First-principles data

[r²SCAN+rVV10] trigonal Cs2Ba2SrO4 [No. 156]: mass density = 5.50 g/cm3, energy above the convex hull of competing phases = 26 meV atom⁻¹, atomization energy per atom = 4.46 eV/atom
[r2SCAN] NaScSnO4 [Pmc21]: mass density = 4.99 g/cm3, energy above the convex hull of competing phases = 6 meV atom⁻¹, atomization energy per atom = 5.41 eV/atom
[r2SCAN] (0 0 1) monoclinic Zn3Sn(CN2)4 surface [No. 5] (remark: perhaps lowered by a distortion): specific surface energy = 0.20 J/m²
[r²SCAN+rVV10] cubic Ag2Te [No. 227]: net magnetization = 0.00 Bohr magnetons per atom
[HSE06] MgHg2Se3 [Imm2]: calculated band-gap energy = 0.97 eV
[HSE06] SrTa2O6 [Pbcn]: net magnetization = 0.00 Bohr magnetons per atom
[r2SCAN] orthorhombic MgAl2O4 [No. 74]: heat of formation = -3.22 eV/atom [experiment: MgAl2O4 (Fd-3m): formation enthalpy = -2310.4 kJ/mol (298 K)]
[r2SCAN] orthorhombic Mg3AsN [No. 74]: heat of formation = -0.89 eV/atom
[r2SCAN] Cu15Se8 [P21]: cell volume per atom = 16.9 Å3/atom
[r2SCAN] monoclinic NaZn2Ta2F15 [No. 13]: mass density = 4.45 g/cm3, energy above the convex hull of competing phases = 42 meV atom⁻¹, atomization energy per atom = 4.83 eV/atom
[r2SCAN] trigonal V6Ag3C4 [No. 162]: heat of formation = -0.41 eV/atom
[r²SCAN+rVV10] rhombohedral Na16Hg3Te8 [No. 166]: bulk elastic modulus = 21 GPa
[r2SCAN] trigonal Li2Mg2W2O9 [No. 165]: mass density = 5.95 g/cm3, energy above the convex hull of competing phases = 10 meV atom⁻¹, atomization energy per atom = 5.79 eV/atom
[r²SCAN+rVV10] orthorhombic GaAlTe2 [No. 36]: mass density = 4.69 g/cm3, energy above the convex hull of competing phases = -4 meV atom⁻¹, atomization energy per atom = 3.39 eV/atom
[r2SCAN] triclinic CsSr3Mg7Al9N16 [No. 1]: net magnetization = 0.00 Bohr magnetons per atom
[r²SCAN+U] monoclinic Cd2Mn3O8 [No. 12] (remark: the magnetic order is undecided): maximum local magnetic moment = 2.67 Bohr magnetons, net magnetization = 0.72 T, energy of the lowest non-ferromagnetic order relative to the ferromagnetic state = 0.0 meV per magnetic atom
[r2SCAN] trigonal Sc5Mg12Al [No. 157], H in an interstitial position: H–host binding energy for a single guest atom = 0.99 eV, partial atomic volume of a single added H atom = 2.4 Å^3, change in total cell magnetisation on addition of one hydrogen atom = 0.64 Bohr magnetons
[r²SCAN+rVV10] tetragonal NaAl7Ge [No. 129]: cell volume per atom = 17.5 Å3/atom
[r²SCAN+rVV10] hexagonal KMo3Si6N12 [No. 189]: cell volume per atom = 12.3 Å3/atom
[r²SCAN+U] triclinic BaNiP2O7 [No. 2]: cell volume per atom = 13.0 Å3/atom
[r2SCAN] Tl2Ba3O4 [R-3m]: bulk elastic modulus = 36 GPa
[r2SCAN] trigonal NiAu7In [No. 149], slab: large (remark: +1.00 eV on another face): E_ads(O) from r2SCAN = 2.46 eV
[r2SCAN] (1 0 0) monoclinic TlPO3 surface [No. 14]: valence band maximum below the vacuum level = 6.75 eV
[G0W0 with spin-orbit coupling] SeO2 [P212121]: calculated band-gap energy = 5.49 eV
[rev-vdW-DF2] Ba3Be2Si2 [R-3m]: mass density = 4.00 g/cm3, energy above the convex hull of competing phases = 110 meV atom⁻¹, total DOS at the Fermi energy = 0.57 per eV per atom
[r2SCAN] trigonal KNb12C8Se8 [No. 156]: cell volume per atom = 18.1 Å3/atom
[r2SCAN] Kurrol's salt (NaPO3) [No. 14]: bulk elastic modulus = 40 GPa
[r2SCAN] orthorhombic NbCoAl [No. 62]: bulk elastic modulus = 179 GPa
[r2SCAN] LaScS2 [R-3m]: surface energy for the energetically favored orientation and termination = 0.61 J/m², work function Φ for the most stable facet and termination = 2.40 eV
[r²SCAN+rVV10] W9S17 [C2/m]: cell volume per atom = 18.5 Å3/atom
[r2SCAN] trigonal NiTh2O4 [No. 164]: mass density = 9.73 g/cm3, energy above the convex hull of competing phases = 86 meV atom⁻¹, atomization energy per atom = 7.49 eV/atom, total DOS at the Fermi energy = 0.15 per eV per atom
[r2SCAN] (1 1 1) cubic PtGaAl surface [No. 216]: specific surface energy = 1.13 J/m²